Task: estimate the DFT-LDA result for perovskite CaTiO3 with 1 Ti for Ca and 1 Ca vacancy in 8 formula units (lowest arrangement found, stress-free, space group Pmm2, pseudocubic axes a ≤ b ≤ c, single domain at 0 K and fixed strain) (remark: the same calculation in r2SCAN+rVV10 missed its lab check; the cell is polar, so this may be a frozen ferroelectric's response; r2SCAN+rVV10 overestimates undoped CaTiO3's permittivity).
Answer: permittivity between fields of ±1 MV/cm (along a) 107, polarization induced by 1 MV/cm (along a) 9.42 μC/cm² and energy density stored at 1 MV/cm (along a) 4.02 J/cm³